compound & space group & case & theory & remark & isotropic component of the ¹⁷⁷Hf hyperfine tensor [MHz] & ¹⁷⁷Hf anisotropic hyperfine parameter b (A∥ = a + 2b) [MHz] \\
\hline
o-HfO2 & #29 & silicon replacing hafnium complexed with aluminum replacing hafnium, charge 0, spin 1/2, about C1 symmetry, nucleus: Hf with 7 O at 2.05 to 2.41 Å, 2.41 Å from the atom with the most spin & r²SCAN on HSE06 geometries & a lower, rearranged state exists; the electron may be partly the host's own; the isotropic part lacks core polarization & -9.46 & -0.51 \\
ordered Hf0.5Zr0.5O2 & #7 & oxygen-site vacancy complexed with aluminum replacing zirconium, polar orthorhombic phase, Hf and Zr in alternate (001) planes, charge 0, spin 1/2, on the O site with 2 Hf and 2 Zr at a mean 2.19 Å, about C1 symmetry, nucleus: Hf with 6 O at 2.03 to 2.25 Å, 3.44 Å from the atom with the most spin & r²SCAN on HSE06 geometries & hardly checked against measurements for such a metal; the isotropic part lacks core polarization & 12.1 & 5.83 \\